Simulation summary

(101)-oriented alpha-cristobalite SiO$_2$ with a silanol number of 4.9 OH/nm2 (all single silanols), reaction O-ZrCl3* + H → O-ZrCl2* + HCl (ligand's removal by a hydrogen atom; following O-H* + ZrCl4 → O-ZrCl3* + HCl; the grafted Zr is bonded to one O and one OH of the surface), in-plane supercell area of 1.63 nm² / r2SCAN+rVV10 / slab HOMO energy vs. vacuum after reaction (any gas-phase product removed): -4.38 eV / vacuum-referenced LUMO level of the slab after the step and desorption of any gaseous product: -2.86 eV / net change over the step in the simulation cell's out-of-plane dipole (positive outwards, initial surface to final surface, any gas-phase product removed): 0.07 e Å
F-Si(100) surface (2×1, 1 F on each dimer atom), etch step (*Si)SnF3 + F2(g) → *SiF + SnF4(g) (F2 breaking the last Sn-Si back bond; once the site has reacted with 2 F2; Sn in place of the reacting Si atom), simulation cell of 1.18 nm² / r2SCAN+rVV10 (remark: its k-points omit Γ, so the gap may be too wide) / vacuum-referenced highest occupied eigenvalue of the slab prior to the step: -7.17 eV / lowest unoccupied orbital energy of the initial slab on the absolute vacuum scale: -5.54 eV
amorphous Si$_3$N$_4$ surface with 4.3 F/nm² and 4.3 NH/nm², etch step (*N)SiF3 + HF(g) + HF(g) → *NH + HF(g) + SiF4(g) (HF breaking the last Si-N back bond, with a second HF as the proton's relay; once the site has reacted with 2 HF), four-coordinate Si site, Si-F = 1.57/1.57/1.58 Å and Si-N = 1.68 Å in the initial state, 1.68 Å bond dissociates, 1.16 nm² periodic cell / r2SCAN+rVV10 (remark: its edge-sharing tetrahedra may be unusually reactive; one patch of a glass that a learned potential made; one site of one small amorphous model; the reference surface relaxed to a lower form; the surface is metastable, as it has a lower form) / highest occupied energy level of the slab relative to vacuum after the reaction step and removal of any gaseous product: -5.73 eV / E$_{LUMO}$ − E$_{vac}$ of the slab (after the step, any gaseous product desorbed): -1.53 eV / change in perpendicular dipole moment per cell from the starting surface to the end of the step (positive towards the vacuum, any evolved gas removed): 0.42 e Å